Calculated properties

orthorhombic ordered Si0.75Ge0.25O2 in #65, Bi atom occupying a Si lattice site (site 2 of 2), substitution level 1/6 by mBJ -> net spin moment of the cell 1 μB, largest spin moment on one atom 0.213 μB
SnSi5C6 in P3m1 by GFN1-xTB (tight binding) -> bulk modulus 200 GPa
trigonal Pd3AuInSn in #156, neutral Pd vacancy (next to 3 Au, 2 In, 3 Pd and 3 Sn), simulation box of 36 atoms by r2SCAN meta-GGA -> density of states within about 0.4 eV of the Fermi level 0.368 states/eV per atom
wurtzite-derived magnesium germanium nitride (010) surface, 6.6 Å thick layer by PBE0@PBE -> ionization energy 6.71 eV